First-principles data

orthorhombic Ti4GeSi7 (#24) by PBEsol+DMFT at 600 K with a fixed double counting, paramagnetic → energy gap from paramagnetic DMFT 0.0 eV, ratio of the DMFT effective mass to the band mass 1.11, Sommerfeld coefficient γ per formula unit from DMFT 13.0 mJ/(mol K²), maximum DMFT instantaneous local moment √⟨m_z²⟩ 1.64 μB, largest screened local moment along one axis from paramagnetic DMFT 0.10 μB
cubic Ti6Co7Al16 (#225) by PBEsol+DMFT at 600 K with a fixed double counting, paramagnetic → energy gap from paramagnetic DMFT 0.0 eV, ratio of the DMFT effective mass to the band mass 1.31, Sommerfeld coefficient γ per formula unit from DMFT 83.3 mJ/(mol K²), maximum DMFT instantaneous local moment √⟨m_z²⟩ 1.67 μB, DMFT local moment m_loc on long timescales 0.30 μB
tetragonal HfTi3As2 (#107) by r2SCAN+DMFT at 600 K with a fixed double counting, paramagnetic → energy gap from paramagnetic DMFT 0.0 eV, ratio of the DMFT effective mass to the band mass 1.23, Sommerfeld coefficient γ per formula unit from DMFT 8.8 mJ/(mol K²), DMFT instantaneous local magnetic moment 1.604 μB, DMFT local moment m_loc on long timescales 0.18 μB
Mn2FeAl (Imm2) by r2SCAN+DMFT at 600 K with a fixed double counting, paramagnetic → energy gap from paramagnetic DMFT 0.0 eV, maximum DMFT instantaneous local moment √⟨m_z²⟩ 2.80 μB